DFT results

Crystal; Space group; Theory; Result; experiment
KTlIn2ICl3; Pm; DFT (PBEsol); "theoretical density 4.753 g/cc; average nearest-neighbor distance ⟨d_NN⟩ 2.994 Å; unit-cell edge length a 6.538 Å; length of lattice vector b 4.689 Å; lattice parameter c 8.685 Å; β (conventional cell) 112.0 deg"; -
selenium trioxide; Cmcm, No. 63; HSE06+D3; "theoretical density 2.502 g/cc; average nearest-neighbor distance ⟨d_NN⟩ 1.591 Å; unit-cell edge length a 5.781 Å; length of lattice vector b 10.28 Å; lattice parameter c 5.671 Å; ⟨d⟩ from the Se site to its 3 NNs 1.593 Å"; SeO3 (P-421c): density = 3.44 g/cm³